Calculations on monoclinic Sn3Se4S in C2/m, monoclinic with r²SCAN+rVV10 yield a density of 4.50 g/cm³, an energy above competing phases of 71 meV/atom, a cohesive energy of 3.40 eV/atom and a states at Fermi level of 0.30 per eV per atom.